Simulation summary

* In7P4As3 [R3m], R3m order with 14% unlike pairs: GFN1-xTB (tight binding) E − E(R3m order, 29% unlike pairs) 1.877 meV atom⁻¹
* ordered AlP0.4As0.2Sb0.4 [R3m], R3m order with 21% unlike pairs: hybrid DFT (HSE06) E − E(R3m order, 29% unlike pairs) -0.296 meV atom⁻¹
* SnPb3MgTe5 [R3m], R3m order with 21% unlike pairs: GAM (remark: doubtful: it includes the strain energy of another functional's geometry) E − E(R3m order, 29% unlike pairs) 1.768 meV atom⁻¹